DFT results

Sb₂SnTe₄ in R3̄m, Ga-on-Sn substitution (GaSn), 1 in every 4 substituted / rVV10 / substitution energy: 0.23 eV
PtS in P4₂/mmc, Rh-on-Pt substitution (RhPt), 1 in every 16 substituted / r2SCAN / substitution energy: 0.48 eV
Ba₃GaPt₃ in P1̄, La-on-Ba substitution (LaBa) (next to 2 Ga and 6 Pt), 1 in every 12 substituted / HSE06 / substitution energy: -0.61 eV
Cu₂GeTe₄Zn in I4̄, In-on-Cu substitution (InCu) (site 1 of 2), 1 in every 10 substituted / PBEsol / substitution energy: 0.48 eV
La6Ir2CoAu in R3, Ag substituting for Ir (next to 1 Au and 6 La), 1 in 6 / LDA (remark: doubtful: it includes the strain energy of another functional's geometry) / substitution energy: 1.37 eV
CaF₆Sn in Fm3̄m, Si-on-Sn substitution (SiSn), 1 in every 4 substituted / vdW-DF (remark: doubtful: it includes the strain energy of another functional's geometry) / substitution energy: -4.30 eV
Ta2As3P in C2/m, Sb substituting for As (8-fold site), 1 in 18 / r2SCAN+SOC (remark: doubtful: it includes the strain energy of another functional's geometry) / substitution energy: 0.96 eV
LaCrP2O8 in P-3, Si substituting for P, 1 in 6 / WC (remark: doubtful: it includes the strain energy of another functional's geometry) / substitution energy: -0.04 eV
NbRh in Pmma, Hf substituting for Nb (site 2 of 2), 1 in 12 / r2SCAN+SOC (remark: doubtful: it includes the strain energy of another functional's geometry) / substitution energy: -0.47 eV
F₄Zr in I4₁/amd, Sb-on-Zr substitution (SbZr), 1 in every 8 substituted / PBEsol / substitution energy: 8.42 eV
A15 SnTa₃, Lu-on-Sn substitution (LuSn), 1 in every 8 substituted / r2SCAN+D3(BJ)-ATM / substitution energy: 1.66 eV
In2Al3P5 in Cm, Cd substituting for Al (site 2 of 3), 1 in 9 / PBEsol / substitution energy: 1.82 eV
full-Heusler Fe₂MnSi, In-on-Mn substitution (InMn), 1 in every 8 substituted / r2SCAN (remark: doubtful) / substitution energy: 1.80 eV
orthorhombic BaO₃Si, Se-on-O substitution (SeO) (site 2 of 3), 1 in every 24 substituted / r2SCAN+D3(BJ) / substitution energy: 3.75 eV
4H-S₂Sn, Be-on-Sn substitution (BeSn), 1 in every 8 substituted / HSE06+D3(BJ) / substitution energy: 0.72 eV
AgAlSTe in I2₁2₁2₁, I-on-Te substitution (ITe), 1 in every 8 substituted / PBEsol / substitution energy: 0.78 eV